Within r2SCAN meta-GGA, F-for-O substitution in the W(110)/a-HfO2/W(110) stack (excess O: 6.2 nm⁻²) (in the a-HfO2 dielectric, 9.5 Å from the terminating plane of the electrode at interface 1, first shell of 4 Hf, density per area 8.8×10¹³ cm⁻²) (remark: one site in one model; includes a wider rearrangement of the stack; not checked against measurements) is found to have a formation energy at the electrode's Fermi level (against F2 molecules and O2 molecules) of -0.38 eV.